Computed values

As at the Ga site near the interface of pseudomorphic In0.5Ga0.5As on an InP(001) substrate, In0.5Ga0.5As side of interface 1, depth 8.1 Å, 4 As first neighbours | TASK (remark: one site in one model; shallow levels aren't counted) | stable charge with the Fermi level at the VBM of In0.5Ga0.5As 2 e | stable charge with the Fermi level at the CBM of In0.5Ga0.5As 0.00 e
an In vacancy near the interface of Al2O3 on cation-terminated In0.5Ga0.5As(001), 0.3 Å into the In0.5Ga0.5As from interface 2, the lower cation-terminated (001) face of In0.5Ga0.5As against Al2O3, at a site bonded to 2 As + 3 O | DFT-HSE06 (remark: one site in one model; shallow levels aren't counted; the defect moves or rebonds away from this site; includes a wider rearrangement of the stack) | stable charge with the Fermi level at the VBM of In0.5Ga0.5As 1 e | stable charge with the Fermi level at the CBM of In0.5Ga0.5As -1 e